Simulation summary

CdCu₂Se₄Si in I4̄2m, no. 121 was studied in r2SCAN, where its volume equals 22.4 Å³ per atom.